First-principles data

hybrid DFT (HSE06) run on HgCd4SeTe4 (R3m) finished: calculated electronic band gap = 0.8 eV